Simulation summary

According to GGA-PBE, BaPbSr2Hf4O12 (I4/mmm, no. 139) (external pressure of 5 GPa) has a relative change in volume ΔV/V_0 of -2.898 %.
At the r²SCAN level, Zr3WMo2N6 (P3m1, no. 156) (external pressure of 15 GPa) shows a relative change in volume ΔV/V_0 of -4.594 %.
At the GGA-PBEsol level, RbPbI2Br (P4/mmm, no. 123) (external pressure of 1 GPa) shows a relative change in volume ΔV/V_0 of -4.701 %.
At the GGA-PBE level, PdAg4Cd2In (R-3m, no. 166) (external pressure of 1.5 GPa) shows a relative change in volume ΔV/V_0 of -1.736 %.
At the DFT-LDA level, BeAl (P-6m2, no. 187) (external pressure of 16 GPa) shows a relative change in volume ΔV/V_0 of -11.90 %.
According to r²SCAN+D3(BJ), VReSTe3 (P3m1, no. 156) (external pressure of 2 GPa) has a relative change in volume ΔV/V_0 of -5.017 %.
At the DFT-LDA level, ordered CdS0.5Se0.5 (P4/mmm, no. 123) (external pressure of 6 GPa) shows a relative change in volume ΔV/V_0 of -5.912 %.
At the r²SCAN level, ordered GeSe0.5Te0.5 (P4/mmm, no. 123) (external pressure of 1.5 GPa) shows a relative change in volume ΔV/V_0 of -2.461 %.
According to DFT-LDA, CoSb6Te2 (P-62m, no. 189) (external pressure of 2 GPa) has a relative change in volume ΔV/V_0 of -3.331 %.
At the GGA-PBEsol level, C5Si7 (P3m1, no. 156) (external pressure of 3 GPa) shows a relative change in volume ΔV/V_0 of -1.626 %.
At the GGA-PBE level, TaSbO5 (I4mm, no. 107) (external pressure of 3 GPa) shows a relative change in volume ΔV/V_0 of -2.492 %.
At the GGA-PBEsol level, GaBP2 (P-4m2, no. 115) (external pressure of 20 GPa) shows a relative change in volume ΔV/V_0 of -12.26 %.
According to rev-vdW-DF2, Pb2Si4C3Ge3 (P3m1, no. 156) (external pressure of 1.5 GPa) has a relative change in volume ΔV/V_0 of -2.050 %.
According to GGA-PBEsol, zinc telluride (P6_3mc, no. 186) (external pressure of 4 GPa) has a relative change in volume ΔV/V_0 of -6.558 %.
At the rVV10 level, AlBN2 (P-6m2, no. 187) (external pressure of 6 GPa) shows a relative change in volume ΔV/V_0 of -12.84 %.
At the GGA-PBE level, ordered InAs0.4Sb0.6 (R3m, no. 160) (external pressure of 0.5 GPa) shows a relative change in volume ΔV/V_0 of -1.197 %.
According to GGA-PBEsol, PdNiSi2 (P4mm, no. 99) (external pressure of 1.5 GPa) has a relative change in volume ΔV/V_0 of -0.819 %.
At the rev-vdW-DF2 level, WTiSeTe3 (P3m1, no. 156) (external pressure of 1 GPa) shows a relative change in volume ΔV/V_0 of -3.402 %.
According to GGA-PBE, Sr2ZrSnO6 (P4/mmm, no. 123) (external pressure of 6 GPa) has a relative change in volume ΔV/V_0 of -3.666 %.
According to GGA-PBEsol, SrHfP2 (R-3m) (at 2 GPa) has a relative change in volume ΔV/V_0 of -2.263 %.
According to GGA-PBE, ordered W0.5Mo0.5N (P-3m1, no. 164) (external pressure of 4 GPa) has a relative change in volume ΔV/V_0 of -1.075 %.
At the PBE+D3(BJ) level, AlB7P8 (P-6m2, no. 187) (external pressure of 4 GPa) shows a relative change in volume ΔV/V_0 of -9.013 %.
At the DFT-LDA level, LuIn2Bi2As (P-6m2, no. 187) (external pressure of 1 GPa) shows a relative change in volume ΔV/V_0 of -2.933 %.
At the GGA-PBE level, D022 NbAl3 (I4/mmm) (at 3 GPa) shows a relative change in volume ΔV/V_0 of -2.229 %.